Calculated properties

Crystal  Space group  System  Functional  Remark  Result
Ti5Si3  P63/mcm  -  DFT (PBEsol)  not checked against measurements  ρ₀λ product along a (constant mean free path approximation) 26.1 ×10⁻¹⁶ Ω m²; (ρ₀λ)_c, constant mean free path 16.0 ×10⁻¹⁶ Ω m²; direction-averaged ρ₀λ product (constant mean free path approximation) 21.5 ×10⁻¹⁶ Ω m²
cubic NiP2  Pa-3  r2SCAN structure  DFT (r2SCAN)  its Fermi surface is small, so slight doping could change this greatly; it has a gap, or nearly one, in some functional, so may be no metal  ρ₀λ product (constant mean free path approximation) 213 ×10⁻¹⁶ Ω m²
RbIn4  I4/mmm, no. 139  cell and coordinates from the r²SCAN meta-GGA  hybrid DFT (HSE06)  -  ρ₀λ product along a (constant mean free path approximation) 17.4 ×10⁻¹⁶ Ω m²; (ρ₀λ)_c, constant mean free path 58.7 ×10⁻¹⁶ Ω m²; resistivity times electron mean free path (same λ for all states, from the directional mean of the conductivity) 22.7 ×10⁻¹⁶ Ω m²
fcc Rh  -  cell and coordinates from the r²SCAN meta-GGA  DFT (r2SCAN)  -  ρ₀λ product (constant mean free path approximation) 3.23 ×10⁻¹⁶ Ω m²
CaPtGa  Pnma  r2SCAN structure, axes b < a < c  r²SCAN + SOC  -  ρ₀λ product along a (constant mean free path approximation) 17.6 ×10⁻¹⁶ Ω m²; ρλ along the b axis at constant λ 12.0 ×10⁻¹⁶ Ω m²; (ρ₀λ)_c, constant mean free path 33.0 ×10⁻¹⁶ Ω m²; resistivity times electron mean free path (same λ for all states, from the directional mean of the conductivity) 17.6 ×10⁻¹⁶ Ω m²
MgZn2-type KPb2  -  cell and coordinates from the r²SCAN meta-GGA  DFT (PBEsol)  -  ρ₀λ product along a (constant mean free path approximation) 22.3 ×10⁻¹⁶ Ω m²; (ρ₀λ)_c, constant mean free path 22.6 ×10⁻¹⁶ Ω m²; resistivity times electron mean free path (same λ for all states, from the directional mean of the conductivity) 22.4 ×10⁻¹⁶ Ω m²
BaAg2Sn2  I4/mmm  r2SCAN structure  DFT (r2SCAN)  -  ρ₀λ product along a (constant mean free path approximation) 19.3 ×10⁻¹⁶ Ω m²; (ρ₀λ)_c, constant mean free path 13.1 ×10⁻¹⁶ Ω m²; resistivity times electron mean free path (same λ for all states, from the directional mean of the conductivity) 16.7 ×10⁻¹⁶ Ω m²
B2 MgTl  -  cell and coordinates from the r²SCAN meta-GGA  DFT (PBEsol)  -  ρ₀λ product (constant mean free path approximation) 8.79 ×10⁻¹⁶ Ω m²
Li3Zn2Sn4  P63/mmc, no. 194  cell and coordinates from the r²SCAN meta-GGA  DFT (r2SCAN)  -  ρ₀λ product along a (constant mean free path approximation) 27.2 ×10⁻¹⁶ Ω m²; (ρ₀λ)_c, constant mean free path 50.3 ×10⁻¹⁶ Ω m²; resistivity times electron mean free path (same λ for all states, from the directional mean of the conductivity) 32.1 ×10⁻¹⁶ Ω m²
Pd5GaP  P4/mmm, no. 123  cell and coordinates from the r²SCAN meta-GGA  r²SCAN + SOC  the lattice has imaginary phonons at 295 K in one or more functionals  ρ₀λ product along a (constant mean free path approximation) 42.9 ×10⁻¹⁶ Ω m²; (ρ₀λ)_c, constant mean free path 28.5 ×10⁻¹⁶ Ω m²; resistivity times electron mean free path (same λ for all states, from the directional mean of the conductivity) 36.7 ×10⁻¹⁶ Ω m²
Li2AgSn2  I41/amd, no. 141  cell and coordinates from the r²SCAN meta-GGA  DFT (r2SCAN)  -  ρ₀λ product along a (constant mean free path approximation) 19.6 ×10⁻¹⁶ Ω m²; (ρ₀λ)_c, constant mean free path 29.7 ×10⁻¹⁶ Ω m²; resistivity times electron mean free path (same λ for all states, from the directional mean of the conductivity) 22.1 ×10⁻¹⁶ Ω m²
NiAs-type LaI  -  cell and coordinates from the r²SCAN meta-GGA  DFT (r2SCAN)  the structure isn't fully relaxed; without dispersion, so weakly bound layers or chains may lie too far apart  ρ₀λ product along a (constant mean free path approximation) 26.1 ×10⁻¹⁶ Ω m²; (ρ₀λ)_c, constant mean free path 92.1 ×10⁻¹⁶ Ω m²; resistivity times electron mean free path (same λ for all states, from the directional mean of the conductivity) 34.3 ×10⁻¹⁶ Ω m²
Ca2Pd2Ge  Fdd2, no. 43  r²SCAN geometry, c < a < b setting  hybrid DFT (HSE06)  -  ρ₀λ product along a (constant mean free path approximation) 86.3 ×10⁻¹⁶ Ω m²; ρλ along the b axis at constant λ 67.5 ×10⁻¹⁶ Ω m²; (ρ₀λ)_c, constant mean free path 209 ×10⁻¹⁶ Ω m²; resistivity times electron mean free path (same λ for all states, from the directional mean of the conductivity) 96.2 ×10⁻¹⁶ Ω m²
ZrPdSi  Pnma  r2SCAN structure, axes b < a < c  DFT (r2SCAN)  -  ρ₀λ product along a (constant mean free path approximation) 169 ×10⁻¹⁶ Ω m²; ρλ along the b axis at constant λ 114 ×10⁻¹⁶ Ω m²; (ρ₀λ)_c, constant mean free path 182 ×10⁻¹⁶ Ω m²; resistivity times electron mean free path (same λ for all states, from the directional mean of the conductivity) 149 ×10⁻¹⁶ Ω m²
LaMg2Pd  Cmcm, no. 63  r²SCAN geometry, a < c < b setting  LAK  -  ρ₀λ product along a (constant mean free path approximation) 14.4 ×10⁻¹⁶ Ω m²; ρλ along the b axis at constant λ 47.5 ×10⁻¹⁶ Ω m²; (ρ₀λ)_c, constant mean free path 23.7 ×10⁻¹⁶ Ω m²; resistivity times electron mean free path (same λ for all states, from the directional mean of the conductivity) 22.6 ×10⁻¹⁶ Ω m²
Ba3Hg10In  Immm, no. 71  relaxed using the r2SCAN functional, a the shortest axis and c the longest  LAK  -  ρ₀λ product along a (constant mean free path approximation) 23.5 ×10⁻¹⁶ Ω m²; ρλ along the b axis at constant λ 38.3 ×10⁻¹⁶ Ω m²; (ρ₀λ)_c, constant mean free path 28.6 ×10⁻¹⁶ Ω m²; resistivity times electron mean free path (same λ for all states, from the directional mean of the conductivity) 29.0 ×10⁻¹⁶ Ω m²
HfBe2  P6/mmm, no. 191  -  r²SCAN + SOC  not checked against measurements; the lattice has imaginary phonons at 295 K in one or more functionals  ρ₀λ product along a (constant mean free path approximation) 10.7 ×10⁻¹⁶ Ω m²; (ρ₀λ)_c, constant mean free path 7.00 ×10⁻¹⁶ Ω m²; direction-averaged ρ₀λ product (constant mean free path approximation) 9.09 ×10⁻¹⁶ Ω m²
YAuSi  P63/mmc, no. 194  cell and coordinates from the r²SCAN meta-GGA  LAK  -  ρ₀λ product along a (constant mean free path approximation) 22.6 ×10⁻¹⁶ Ω m²; (ρ₀λ)_c, constant mean free path 22.5 ×10⁻¹⁶ Ω m²; resistivity times electron mean free path (same λ for all states, from the directional mean of the conductivity) 22.6 ×10⁻¹⁶ Ω m²
LaNi2Sn2  I4/mmm, no. 139  cell and coordinates from the r²SCAN meta-GGA  DFT (r2SCAN)  -  ρ₀λ product along a (constant mean free path approximation) 13.5 ×10⁻¹⁶ Ω m²; (ρ₀λ)_c, constant mean free path 10.6 ×10⁻¹⁶ Ω m²; resistivity times electron mean free path (same λ for all states, from the directional mean of the conductivity) 12.4 ×10⁻¹⁶ Ω m²
half-Heusler MgPtSb  F-43m, no. 216  cell and coordinates from the r²SCAN meta-GGA  r²SCAN + SOC  -  ρ₀λ product (constant mean free path approximation) 12.5 ×10⁻¹⁶ Ω m²
Sr5Al9  R-3m, no. 166  cell and coordinates from the r²SCAN meta-GGA  DFT (PBEsol)  -  ρ₀λ product along a (constant mean free path approximation) 18.2 ×10⁻¹⁶ Ω m²; (ρ₀λ)_c, constant mean free path 66.4 ×10⁻¹⁶ Ω m²; resistivity times electron mean free path (same λ for all states, from the directional mean of the conductivity) 24.0 ×10⁻¹⁶ Ω m²
RhPb2  I4/mcm, no. 140  cell and coordinates from the r²SCAN meta-GGA  hybrid DFT (HSE06)  -  ρ₀λ product along a (constant mean free path approximation) 13.9 ×10⁻¹⁶ Ω m²; (ρ₀λ)_c, constant mean free path 20.6 ×10⁻¹⁶ Ω m²; resistivity times electron mean free path (same λ for all states, from the directional mean of the conductivity) 15.6 ×10⁻¹⁶ Ω m²
auricupride (Cu3Au)  -  -  RPBE  not checked against measurements  ρ₀λ product (constant mean free path approximation) 9.33 ×10⁻¹⁶ Ω m²
Sr2Cu2O5  Pbam, no. 55  r²SCAN geometry, c < a < b setting  LAK  it has a gap, or nearly one, in some functional, so may be no metal  ρ₀λ product along a (constant mean free path approximation) 113 ×10⁻¹⁶ Ω m²; ρλ along the b axis at constant λ 170 ×10⁻¹⁶ Ω m²; (ρ₀λ)_c, constant mean free path 50.8 ×10⁻¹⁶ Ω m²; resistivity times electron mean free path (same λ for all states, from the directional mean of the conductivity) 87.1 ×10⁻¹⁶ Ω m²
LaCuSi  P63/mmc, no. 194  cell and coordinates from the r²SCAN meta-GGA  hybrid DFT (HSE06)  -  ρ₀λ product along a (constant mean free path approximation) 33.7 ×10⁻¹⁶ Ω m²; (ρ₀λ)_c, constant mean free path 87.0 ×10⁻¹⁶ Ω m²; resistivity times electron mean free path (same λ for all states, from the directional mean of the conductivity) 42.3 ×10⁻¹⁶ Ω m²
NbRh  P4/mmm, no. 123  cell and coordinates from the r²SCAN meta-GGA  hybrid DFT (HSE06)  the lattice has imaginary phonons at 295 K in one or more functionals  ρ₀λ product along a (constant mean free path approximation) 5.95 ×10⁻¹⁶ Ω m²; (ρ₀λ)_c, constant mean free path 5.75 ×10⁻¹⁶ Ω m²; resistivity times electron mean free path (same λ for all states, from the directional mean of the conductivity) 5.88 ×10⁻¹⁶ Ω m²
Ni3B  Pnma, no. 62  r²SCAN geometry, c < a < b setting  DFT (r2SCAN)  -  ρ₀λ product along a (constant mean free path approximation) 15.9 ×10⁻¹⁶ Ω m²; ρλ along the b axis at constant λ 8.48 ×10⁻¹⁶ Ω m²; (ρ₀λ)_c, constant mean free path 9.61 ×10⁻¹⁶ Ω m²; resistivity times electron mean free path (same λ for all states, from the directional mean of the conductivity) 10.5 ×10⁻¹⁶ Ω m²
B27 TiSi  -  -  DFT (PBEsol)  not checked against measurements  ρ₀λ product along a (constant mean free path approximation) 30.7 ×10⁻¹⁶ Ω m²; ρλ along the b axis at constant λ 28.8 ×10⁻¹⁶ Ω m²; (ρ₀λ)_c, constant mean free path 30.1 ×10⁻¹⁶ Ω m²; direction-averaged ρ₀λ product (constant mean free path approximation) 29.8 ×10⁻¹⁶ Ω m²
CaPdPb  P-62m, no. 189  cell and coordinates from the r²SCAN meta-GGA  r²SCAN + SOC  -  ρ₀λ product along a (constant mean free path approximation) 26.7 ×10⁻¹⁶ Ω m²; (ρ₀λ)_c, constant mean free path 24.6 ×10⁻¹⁶ Ω m²; resistivity times electron mean free path (same λ for all states, from the directional mean of the conductivity) 26.0 ×10⁻¹⁶ Ω m²
CaAuBi  P63mc, no. 186  cell and coordinates from the r²SCAN meta-GGA  DFT (PBEsol)  without dispersion, so weakly bound layers or chains may lie too far apart  ρ₀λ product along a (constant mean free path approximation) 93.7 ×10⁻¹⁶ Ω m²; (ρ₀λ)_c, constant mean free path 154 ×10⁻¹⁶ Ω m²; resistivity times electron mean free path (same λ for all states, from the directional mean of the conductivity) 108 ×10⁻¹⁶ Ω m²
LaRuSi  P4/nmm, no. 129  cell and coordinates from the r²SCAN meta-GGA  r²SCAN + SOC  -  ρ₀λ product along a (constant mean free path approximation) 17.9 ×10⁻¹⁶ Ω m²; (ρ₀λ)_c, constant mean free path 12.5 ×10⁻¹⁶ Ω m²; resistivity times electron mean free path (same λ for all states, from the directional mean of the conductivity) 15.7 ×10⁻¹⁶ Ω m²
MgOs3B4  Cmcm, no. 63  r²SCAN geometry, a < c < b setting  hybrid DFT (HSE06)  -  ρ₀λ product along a (constant mean free path approximation) 16.9 ×10⁻¹⁶ Ω m²; ρλ along the b axis at constant λ 69.2 ×10⁻¹⁶ Ω m²; (ρ₀λ)_c, constant mean free path 10.6 ×10⁻¹⁶ Ω m²; resistivity times electron mean free path (same λ for all states, from the directional mean of the conductivity) 17.8 ×10⁻¹⁶ Ω m²